DFT results

- Zn₄Au₂EuSrGe₂ [Amm2]: r2SCAN energy relative to the composition-weighted average of EuAuZn₂Ge and SrAuZn₂Ge in their I4mm forms 0.102 meV per atom, Poisson's ratio (Voigt–Reuss–Hill average) 0.292, longitudinal wave speed c_L in a polycrystal 3.820 km/s, transverse sound velocity v_t of the polycrystalline aggregate 2.070 km/s, Debye temperature (elastic) 252.8 K